DFT results

At the HSE06 level, Cu3Al2NiO6 (C2/m) shows a mean atomic volume of 10.3 Å³ per atom.
According to PBEsol, BaLu3 (P4/mmm) has a bulk modulus B of 30 GPa.
At the HISS level, Fr2MoOBr5 (I4mm) shows a total magnetic moment per atom of 0.11 Bohr magnetons per atom.
At the r2SCAN level, VTaCN (P-6m2) shows a ΔH_f of -0.82 eV atom⁻¹.
At the r2SCAN+rVV10 level, cuprous fluoride (I4/mmm) shows a lowest zone-center optical phonon frequency (negative if imaginary) of 55.60 cm⁻¹.
At the rev-vdW-DF2 level, FrLiCuPo2 (I-4m2) (remark: doubtful: it includes the strain energy of another functional's geometry) shows a ΔH_f of -0.50 eV atom⁻¹.
At the r2SCAN level, Na2TlInBr4 (P2/m) (+3% strain along [100], no Poisson relaxation) (remark: without LO-TO splitting) shows a maximum zone-center phonon frequency (no LO-TO splitting) of 145 cm⁻¹.
According to PBEsol, LaY2C3O9F3 (Amm2) has a highest zone-center phonon frequency of the computed cell of 1473 cm⁻¹.
According to r2SCAN, Ta2TiCN2 (Ama2) has a mass per unit volume of 11.02 g/cm³, a mean nearest-neighbour (NN) spacing of 2.087 angstrom, a lattice constant a of 5.798 angstrom, a unit-cell parameter b of 9.193 angstrom, a c-axis length of 5.086 angstrom and an average distance from the Ti site to its 6 nearest neighbors of 2.155 angstrom.
At the PBEsol level, corundum-type vanadium trioxide (R-3c) (-1.2% biaxial strain parallel to (10-10)) (remark: doubtful; without LO-TO splitting) shows a maximum zone-center phonon frequency (no LO-TO splitting) of 649 cm⁻¹.
According to rev-vdW-DF2, FeRhCoSi (F-43m) (-2% uniaxial strain along [001]) has an electronic DOS in a window of about ±0.2 eV centered on the Fermi energy of 1.384 states/eV per atom, an average electron speed at the Fermi level of 1.987 10⁵ m/s, a spin polarization P close to the Fermi level of -68.47 %, a maximum local spin moment of 2.782 μ_B, an E_strained − E_unstrained of -0.992 meV atom⁻¹ and a uniaxial stress (+ tensile, − compressive) of 0.424 GPa.
At the HSE06 level, ZnLi3 (Pm-3m) (on the lattice of ZnAg3) shows a computed band gap of 0.00 eV.
At the PBEsol level, AlGa3N4 (Amm2) shows a highest zone-center phonon frequency of the computed cell of 745.6 cm⁻¹ and a mixing energy relative to GaN and AlN in the P42/mnm structure of 5.071 meV atom⁻¹.
At the r2SCAN level, ZrTaV2Ge2 (P4mm) shows a lattice constant a of 3.643 angstrom, a c-axis length of 7.208 angstrom, a mass per unit volume of 9.016 g/cm³ and a mean nearest-neighbour (NN) spacing of 2.612 angstrom.
At the HSE06 level, BaCaS2 (R-3m) shows a computed band gap of 3.06 eV.
According to PBEsol, Pt5Sn (P-62m) (remark: without LO-TO splitting) has a maximum zone-center phonon frequency (no LO-TO splitting) of 179 cm⁻¹.
According to mBEEF, Co4HfZrSi4 (Cmmm) has a computed band gap of 0.00 eV.
According to PET-MAD-S 1.6 (machine-learned potential), Fr2CaZnI6 (P-3m1) has a ΔH_f of -1.61 eV atom⁻¹.
At the SOGGA11-X level, CdAlGaSe3Te (P1) (under biaxial strain of +3% in the (100) plane, other dimensions fixed) shows a computed band gap of 3.95 eV.
According to r2SCAN, MgHf3P4 (Pm-3m) (remark: doubtful) has a ΔH_f of -1.23 eV atom⁻¹.
At the EAM (force field) level, Ta4NiCo (I422) shows a lowest zone-center optical phonon frequency (negative if imaginary) of 71.63 cm⁻¹.
At the LDA level, GaAl3BSb5 (R3m) shows an electronic DOS in a window of about ±0.2 eV centered on the Fermi energy of 0.032 states/eV per atom.
At the r2SCAN level, In2Ga2AlP5 (Imm2) shows a CBM effective mass of 0.16 m0.
At the r2SCAN level, Be4IrGa (F-43m) shows a mass per unit volume of 8.641 g/cm³, a mean nearest-neighbour (NN) spacing of 2.285 angstrom, a lattice constant a of 6.118 angstrom and an average distance from the Ga site to its 16 nearest neighbors of 2.565 angstrom.